Computed values

Within B2GP-PLYP-D3(BJ)//ωB97X-D3(BJ), the gas-phase dissociation Mo(CO)2(CNMe) → Mo(CO)(CNMe) + CO (CNMe: methyl isocyanide) (remark: not checked against measurements; a ground state's spin is unsure) is found to have a bond dissociation energy at 0 K of 2.79 eV. Within rev-vdW-DF2, surface-bound NH₂ on the (111) facet of iridium (1.03 nm² cell) is found to have a work function at a coverage of 1.0 per nm² of 5.16 eV, an average QTAIM (Bader) charge per adsorbate at 1.0 nm⁻² of -0.20 e, a work function at a coverage of 3.9 per nm² of 3.71 eV, an average QTAIM (Bader) charge per adsorbate at 3.9 nm⁻² of -0.24 e, a work function at a coverage of 5.8 per nm² of 3.11 eV and an average QTAIM (Bader) charge per adsorbate at 5.8 nm⁻² of -0.29 e. the gas-phase dissociation CF3CF2CH3⁻ (much stretched) → CH3CF2⁻ + CF3 (parent molecule: 1,1,1,2,2-pentafluoropropane) was studied in ωB97M-V//ωB97X-D3(BJ) (remark: not checked against measurements; the ion is at best metastable), where its ΔE_diss(0 K) equals 2.49 eV. Within r2SCAN+rVV10, a 4-atom Rh cluster on Si(111), with one CH3 on each top Si atom (lowest flat-lying form) (remark: the flat form may be barely stable, or a saddle; the flat form isn't level) is found to have a shortest Rh-Rh bond length in the cluster of 2.15 Å, a nearest-neighbor distance to a surface H atom of 1.82 Å, a net atomic charge summed over the cluster, Bader method of -0.01 e, a net spin magnetization of the cluster by Hirshfeld partitioning of 0.0 μB and an adhesion energy from a single-point free-cluster reference at the supported geometry (positive if bound) of 1.25 eV. a single Rh atom adsorbed on Ta(100) was studied in transition-state theory on r2SCAN+rVV10 (remark: this method missed its lab check on barriers; the program warned about an electronic state), where its rate constant k_hop(25 °C) per path, easiest direction equals 9.5e-21 s⁻¹, its rate constant k_hop(100 °C) per path, easiest direction equals 3.2e-14 s⁻¹, its rate constant k_hop(250 °C) per path, easiest direction equals 8.6e-07 s⁻¹ and its rate constant k_hop(400 °C) per path, easiest direction equals 0.011 s⁻¹. Within rev-vdW-DF2, RuH₂(PF₃)₃* dissociation to RuH(PF₃)₃* + H* at the (0001) surface of ruthenium (remark: this method puts whole depositions too far uphill) is found to have a reaction energy E_rxn, non-interacting separate adsorbates of -0.18 eV. polar orthorhombic (Pca21) HfO₂ with Sc on 3.12% of the cation sites and Ta on 3.12% of the cation sites (stress-free, one quasi-random Hf30ScTaO64 cell) was studied in r2SCAN+rVV10 (remark: not checked against measurements), where its lattice constant a equals 5.227 Å, its lattice constant b equals 5.013 Å and its lattice constant c equals 5.039 Å. Within r2SCAN meta-GGA, a Hf self-interstitial in monoclinic HfO₂ (net spin 0 μB at charge 0 and 1 μB at charge -1) (remark: such values missed their lab check) is found to have a reorganisation energy λ for q = 0, starting at the q = -1 equilibrium geometry of 0.66 eV. Within harmonic transition-state theory on optB88-vdW//rev-vdW-DF2, the decomposition of surface-bound Al(N(CH₃)₂) to an adsorbed aluminum atom and adsorbed N(CH₃)₂ on the molybdenum (110) surface (remark: the same calculation in rev-vdW-DF2 missed its lab check on barriers) is found to have a log10 of the rate constant of the forward reaction in s⁻¹ at 200 °C of 7.2, a log10 of the rate constant of the forward reaction in s⁻¹ at 300 °C of 8.2, a log10 of the rate constant of the forward reaction in s⁻¹ at 400 °C of 8.9 and a log10 of the reverse rate constant in s⁻¹ at 300 °C, per site at unit coverages of 7.1. Within DFT (PBEsol), HfO₂ (polar orthorhombic Pca2₁) doped with Cr on 6.25% of the cation sublattice and charge-balanced by vacancies on 1.56% of O sites (stress-free, one quasi-random Hf30Cr2O63 cell) (remark: not checked against measurements) is found to have a Hill average of the bulk modulus, KH of 207 GPa and a Hill shear modulus, GH of 103 GPa. scission of surface-bound Si(CH₃)₂(OH) into surface-bound Si(CH₃)₂ and OH on W(110) was studied in RPBE//rev-vdW-DF2, where its activation barrier relative to the adsorbed reactant equals 0.63 eV. Within LAK on r2SCAN geometries, a Ga atom (neighbours O at 1.79, 1.82 and 1.84 Å; nearest metal Ga at 2.67 Å; 1.87 Å from the defect) at an O vacancy (charge +1; the missing O was bonded to 2 Ga and 1 Zn; nearest metals Ga at 1.9 Å, Ga at 1.9 Å, Zn at 2.8 Å, Ga at 3.2 Å and Ga at 3.3 Å) in a-In–Ga–Zn–O with cation ratio In:Ga:Zn = 1:3:2 (remark: not checked against measurements; a learned potential made the glass; the isotropic part lacks core polarization; this form is never the stable one in HSE06) is found to have an isotropic hyperfine parameter for ⁶⁹Ga of 584 MHz, a principal value of A(⁶⁹Ga) with the smallest magnitude of 523 MHz, a ⁶⁹Ga hyperfine tensor eigenvalue of second-largest magnitude of 527 MHz and a ⁶⁹Ga hyperfine tensor eigenvalue of greatest magnitude of 703 MHz.